Calculated properties

1. gas-phase dissociative ionization e⁻ + InMe2(hfac) → InMe2⁺ + hfac + 2 e⁻, hfac: hexafluoroacetylacetonato: PBE0-D3(BJ)//ωB97X-D3(BJ) (remark: not checked against measurements) thermochemical threshold at 0 K 10.15 eV
2. the gas-phase ion-pair formation e⁻ + AlEt3 → AlEt2⁺ + C2H5⁻ + e⁻: CCSD(T)//ωB97X-D3(BJ) (remark: not checked against measurements) thermochemical threshold at 0 K 9.58 eV
3. gas-phase dissociative electron attachment e⁻ + AlMe2(NHtBu) → AlMe2⁻ + NHtBu: PBE0-D3(BJ)//ωB97X-D3(BJ) (remark: not checked against measurements) thermochemical threshold at 0 K 3.38 eV
4. the gas-phase dissociative ionization e⁻ + BCl2(NHMe) → BCl2⁺ + NHMe + 2 e⁻: PBE0-D3(BJ)//ωB97X-D3(BJ) (remark: not checked against measurements) thermochemical threshold at 0 K 12.89 eV